According to HSEsol, the (10-10) facet of Mn2 Rh3 Sb1 (P-3m1) (11.3 Å film) (remark: doubtful: it includes the strain energy of another functional's geometry) has a surface energy of 2.0 J/m2.
According to N12, the (100) facet of As1 F5 O1 Rb2 (I4mm) (8.9 Å film) has an ionization potential of 6.1 eV.
According to r²SCAN, a Sc_Ni center in L12 Ni3Ge (1 in 24) has a substitution energy of -0.1 eV.
According to r²SCAN, ordered Zr0.75Ti0.25O2 (Cm) has an energy of mixing from TiO2 and ZrO2 in the C2/m structure of 10.82 meV/atom.
According to OFR2, a Hg_Al center (site 3 of 3) in Al3 In1 N6 Sc2 (Pmm2) (1 in 12) has a net spin moment of the cell of 1 μB and a largest spin moment on one atom of 0.145 μB.
According to r²SCAN, the (110) facet of Ni2 Ti3 W1 (P4/mmm) (8.7 Å film) has a surface energy of 2.2 J/m2.
At the HSE level, Ir1 Mg6 Zn1 (I4/mmm) shows an elastic constant C33 of 61.86 GPa, an elastic constant C44 of 62.03 GPa and a Poisson's ratio (Hill average) of 0.265.
According to BEEF-vdW, B2 Cu5 Pd5 (F-43m) has a density of states within about 0.4 eV of the Fermi level of 0.309 states/eV per atom.